| crystal | symmetry | theory | minimum optical phonon frequency ω_min at the Γ point (imaginary modes negative) [cm-1] |
|---|---|---|---|
| Mo2CoAg | Pmm2 | SevenNet-l3i5 (machine-learned potential) | 14.61 |